Computed values

formula	space group	system	method	remark	result
bcc W(001)/O/bcc W(001) junction with 8.3 O atoms per nm²	-	listed from the bottom up, close-packed rows parallel	LAK + Landauer transport	the same calculation in r2SCAN missed its lab check on sharp joins of pure metals; an idealized interface; a lower structure may exist	ASR (area-specific resistance) 1.41 fΩ m²; electron reflection coefficient R (mean) 52.2 %; area-normalized Landauer conductance 0.3706 ×10¹⁵ S/m²
low-density amorphous structure of InGaZnO4 at 5.24 grams per cubic centimetre	-	O atom (neighbours Ga at 1.85 Å (which has 4 O), Ga at 1.88 Å (4 O), In at 2.23 Å (5 O); 2.75 Å from the defect) at interstitial H (charge -1; as H on metal; nearest metals In at 1.7 Å, Ga at 2.7 Å, Zn at 3.0 Å, Zn at 3.3 Å and Ga at 3.5 Å)	r²SCAN ΔSCF	not checked against measurements; a learned potential made the glass; usually not the lowest form at this charge; without the cell's charged background, about 0.2 eV higher per unit of positive charge	O 1s core-level binding energy shift relative to the O average in the defect-free film 0.46 eV
NH2 adspecies on the Si-terminated (011) surface of PtSi (cell axes b < a < c)	-	-	r²SCAN+rVV10//rev-vdW-DF2	the same calculation in rev-vdW-DF2 missed its lab check	formation energy (reference species: NH3(g), H2(g)) -1.35 eV
gas-phase reaction Mn(SiH3)(CO)5 → Mn(CO)5 + SiH3	-	-	CCSD(T)//PBE0-D3(BJ)	not checked against measurements; a large T1 diagnostic	bond dissociation enthalpy at 298 K 270.3 kJ/mol
monoclinic (P21/c) ZrO2 with Ta on 12.5% of the cation sites and compensating vacancies on 3.12% of the cation sites	-	stress-free, one quasi-random Zr27Ta4O64 cell	HSE06 on r²SCAN+rVV10 geometries	not checked against measurements	calculated band gap (counting any defect levels) 5.04 eV
gas-phase ion-pair formation e⁻ + MgH(OiPr) → Mg(OiPr)⁺ (rearranged) + H⁻ + e⁻	-	-	PBE0-D3(BJ)//ωB97X-D3(BJ)	not checked against measurements	thermochemical threshold Eth(0 K) 9.36 eV
4H-SiC	P63mc	Zr on C's site, 4H polytype, quasi-cubic (k) C site, charge +2, Zr relaxed off the site, no free-carrier scattering, 1e20 defects/cm³, averaged over directions	r²SCAN + T-matrix and Boltzmann transport	this method missed its lab check on dopants that give free carriers; the defect's scattering is probably a little low	κph at 300 K for a 20 nm phonon-boundary scattering length 19.8 W m-1 K-1; κph at 300 K for a 100 nm phonon-boundary scattering length 35.0 W m-1 K-1; κph at 300 K for a 1000 nm phonon-boundary scattering length 52.2 W m-1 K-1
CCCHCCHCC(a) → CCHCCHCC(a) + C(a) on the ruthenium (10-15) surface	-	-	optB88-vdW//rev-vdW-DF2	the same calculation in rev-vdW-DF2 missed its lab check; the barrier may be too low, as DFT didn't follow the whole path	activation energy from the adsorbed reactant 1.27 eV